r2SCAN run on Y₆GaSn₂ [P6̄2m] finished: DOS(EF) = 0.41 per eV per atom
HSE06 run on Rb2FeTe2 [Ibam] finished: theoretical Eg^dir = 2.27 eV, theoretical Eg^SOC = 2.25 eV